A Zn atom (bonded to 4 O; 2.85 Å from the defect) at an O vacancy (charge 0; the missing O was bonded to 2 Ga and 1 Zn; nearest metals Ga at 1.4 Å, Ga at 1.5 Å, Zn at 2.8 Å, In at 2.9 Å and In at 3.4 Å) in amorphous InGaZnO4 was studied in r²SCAN (remark: such values missed their lab check; a learned potential made the glass; includes a lasting rearrangement of the glass), where its ⁶⁷Zn quadrupole coupling constant (C_Q) equals 16.1 MHz and its quadrupole asymmetry parameter η equals 0.73.